{"compound": "Sc4CuAuC2", "space_group": "P-6m2", "method": "r2SCAN", "principal EFG component Vzz at the Au site [×10²¹ V/m²]": 13.7, "Au quadrupolar asymmetry parameter ηQ": 0.00}
{"compound": "Ga3MnNa3O8", "space_group": "#166", "method": "r2SCAN+SOC", "orbital moment per Mn atom for M ∥ [−0.04 −0.09 1] [Bohr magnetons]": -0.013, "orbital moment of Mn for a-axis magnetisation [Bohr magnetons]": -0.011}
{"compound": "CaIn3Ir", "space_group": "#62", "method": "r2SCAN", "Ir quadrupolar coupling constant CQ (absolute value) [MHz]": 97.3, "position of the highest-frequency peak in the iridium NQR spectrum [MHz]": 52.2}
{"compound": "AsCuO4", "space_group": "#12", "system": "point defect W_As, assuming phase equilibrium with the bulk decomposition products", "method": "r2SCAN+rVV10 with HSE06 band edges", "midgap formation energy [eV]": 1.03}
{"compound": "SrMg5Bi4", "space_group": "P-3m1", "method": "r2SCAN+SOC", "remark": "The undoped crystal's own electrons and holes change the coefficient by 10 μV/K or more up to 10¹⁹ per cm³ at 300 K, up to 10²⁰ at 600 K and up to 10²⁰ at 900 K, and the second set's often at heavier doping and lower temperature too. Those values, of which some even have their sign reversed, hang on the gap, and on giving electrons and holes the same relaxation time. r2SCAN usually makes a gap too narrow. HSE06 gives these bands no gap", "intrinsic Seebeck coefficient at 900 K with DOS scattering [uV/K]": -7}
{"compound": "Y2Au2Si3", "space_group": "Cmcm", "system": "197Au Mössbauer spectrum", "method": "r2SCAN", "electric quadrupole splitting at the gold nucleus [mm/s]": -1.10, "principal EFG component Vzz at the Au site [×10²¹ V/m²]": -10.3, "Au quadrupolar asymmetry parameter ηQ": 0.11}
{"compound": "SrZnPu2N4", "space_group": "Cmcm", "method": "r2SCAN", "average Bader charge of Sr [e]": 1.50, "average Bader charge of Zn [e]": 0.92, "average Bader charge of Pu [e]": 2.00, "average Bader charge of N [e]": -1.60}
{"compound": "Ga4Ir2Mn", "space_group": "#166", "method": "r2SCAN", "Ir quadrupolar coupling constant CQ (absolute value) [MHz]": 69.8, "position of the highest-frequency peak in the iridium NQR spectrum [MHz]": 34.9}